We ran PBEsol on Ir<sub>7</sub>Ga intermetallic [Fm-3m, No. 225] and found that its DOS within ~0.4 eV of E<sub>F</sub> is 0.824 states/eV per atom, its G<sub>H</sub> is 191.0 GPa, its E<sub>VRH</sub> is 484.9 GPa, its elastic stiffness constant C<sub>11</sub> is 540.2 GPa, its elastic stiffness constant C<sub>12</sub> is 255.2 GPa and its elastic stiffness constant C<sub>44</sub> is 232.4 GPa.